Simulation summary

Within PET-OMat-S (machine-learned potential), Rh2CoNi2Al5 [C2/m] is found to have a lowest optical phonon at the zone centre (negative if imaginary) of 119.4 cm⁻¹.
monoclinic Ni2GeSi [P21] was studied in PET-OMat-S (machine-learned potential), where its lowest optical phonon at the zone centre (negative if imaginary) equals 88.78 cm⁻¹.
Al4N3F3 [C2] was studied in PET-MAD-S 1.6+D3(BJ) (machine-learned potential), where its lowest optical phonon at the zone centre (negative if imaginary) equals 158.5 cm⁻¹.
orthorhombic CdAl2 [Immm] was studied in DFT (PBEsol), where its lowest optical phonon at the zone centre (negative if imaginary) equals 88.30 cm⁻¹.
monoclinic Co4Pt2Ni [C2/m] was studied in MACE-MPA-0 (machine-learned potential), where its lowest optical phonon at the zone centre (negative if imaginary) equals 80.28 cm⁻¹.
hexagonal Nb2MoCN2 [P-6m2] was studied in MACE-MPA-0 (machine-learned potential), where its lowest optical phonon at the zone centre (negative if imaginary) equals 104.7 cm⁻¹.
Within SevenNet-l3i5 (machine-learned potential), rhombohedral Li2NbBiO6 [R-3] is found to have a lowest optical phonon at the zone centre (negative if imaginary) of 112.0 cm⁻¹.
Within PBE+D3(BJ), rhombohedral PbCdTe2 [R3m] is found to have a lowest optical phonon at the zone centre (negative if imaginary) of 19.04 cm⁻¹.